With HSE, we obtain for the F–vacancy complex (F_C–V_Si) in 4H-silicon carbide in No. 186 (4H polytype, charge 0, spin 1/2, on the hexagonal site of C and the quasi-cubic site of Si, about C1 symmetry, nucleus: C with 4 Si at 1.88 to 1.90 Å, 2.93 Å from the atom with the most spin) a ¹³C isotropic hyperfine parameter a_iso of 14.8 MHz, a ¹³C anisotropic hyperfine parameter b (A∥ = a + 2b) of 5.70 MHz, a spin density integrated over the atom's Voronoi cell of 0.048 electrons, an integrated s spin density inside the atomic PAW sphere of 0.003 electrons and a PAW-sphere p spin population of the atom of 0.030 electrons.
Calculations on a vacancy of C next to interstitial H in C in Fd-3m (charge -1, spin 1, about C3v symmetry, nucleus: C with 4 C at 1.53 to 1.54 Å, 2.43 Å from the atom with the most spin, mean of 3 alike) with r2SCAN on HSE06 geometries (remark: in a test radical the isotropic part was over 25% off the all-electron value) yield a ¹³C isotropic hyperfine parameter a_iso of 14.4 MHz and a ¹³C anisotropic hyperfine parameter b (A∥ = a + 2b) of 1.92 MHz.